Calculated properties

Q: What does r²SCAN+rVV10 give for MnO(OH) (space group Pnma)?
A: The density is 4.23 g/cm³, the energy above competing phases is 7 meV/atom and the cohesive energy is 4.62 eV/atom.
In experiments on it, the density is 4.172 g/cm³ (groutite, calculated from lattice constants, X-ray cell).

Q: What does DFT (r2SCAN) give for W₂Re₄B₃ (space group Ibam)?
A: The density is 18.01 g/cm³, the cohesive energy is 7.43 eV/atom and the states at Fermi level is 0.424 per eV per atom.

Q: What does r²SCAN+rVV10 give for Cu₂AlBS₄ (space group I4̄2m)?
A: The density is 3.81 g/cm³, the energy above competing phases is 48 meV/atom and the cohesive energy is 4.50 eV/atom.

Q: What does r²SCAN+U give for Tl₃MnCl₅ (space group P6₃/mcm)?
A: The density is 5.70 g/cm³ and the energy above competing phases is 43 meV/atom.

Task: estimate the DFT (r2SCAN) result for orthorhombic silver sulfate.
Answer: density 5.41 g/cm³ and cohesive energy 3.85 eV/atom
In experiments on it, the density is 5.45 g/cm³ (orthorhombic, 302.4 K).

Q: What does DFT (r2SCAN) give for cubic zirconium nitride?
A: The density is 7.25 g/cm³, the cohesive energy is 7.18 eV/atom and the states at Fermi level is 0.325 per eV per atom.
In experiments on it, the density is 7.32 g/cm³ (fcc) and the cohesive energy is 7.52 eV per atom (NaCl type).

Task: estimate the DFT (r2SCAN) result for LaMg₃N₃ (space group P6₃/m).
Answer: density 3.83 g/cm³, energy above competing phases 137 meV/atom and cohesive energy 4.30 eV/atom

Q: What does r²SCAN+rVV10 give for chalcopyrite BeSiAs₂ (space group I4̄2d)?
A: The density is 4.13 g/cm³, the energy above competing phases is -118 meV/atom and the cohesive energy is 4.00 eV/atom.

Task: estimate the DFT (r2SCAN) result for GeN₂H₂ (space group Fdd2).
Answer: density 3.38 g/cm³, energy above competing phases 4 meV/atom and cohesive energy 3.88 eV/atom

Task: estimate the DFT (r2SCAN) result for CuNiF₄ (space group I4₁md).
Answer: density 4.97 g/cm³, energy above competing phases 14 meV/atom and cohesive energy 4.04 eV/atom

Q: What does r²SCAN+rVV10 give for LiOsO₄ (space group P2/c)?
A: The density is 6.80 g/cm³, the energy above competing phases is 8 meV/atom, the cohesive energy is 5.00 eV/atom and the states at Fermi level is 0.31 per eV per atom.

Task: estimate the DFT (PBE) result for Au2ZnAl (space group P4/mmm).
Answer: density 10.71 g/cm³, energy above competing phases 143 meV/atom, cohesive energy 2.83 eV/atom and states at Fermi level 0.30 per eV per atom

Q: What does DFT (PBE) give for Ba₂AuAlGe₂ (space group Pmma)?
A: The density is 6.16 g/cm³, the cohesive energy is 3.54 eV/atom and the states at Fermi level is 0.43 per eV per atom.

Q: What does DFT (r2SCAN) give for NaMgPS₄ (space group I4̄)?
A: The density is 2.21 g/cm³, the energy above competing phases is 35 meV/atom and the cohesive energy is 3.53 eV/atom.

Task: estimate the DFT (r2SCAN) result for TaNS (space group P4/nmm).
Answer: density 9.81 g/cm³ and cohesive energy 6.26 eV/atom

Q: What does r²SCAN+rVV10 give for CsMn₂PO (space group I4mm)?
A: The density is 4.72 g/cm³, the energy above competing phases is 140 meV/atom and the cohesive energy is 3.92 eV/atom.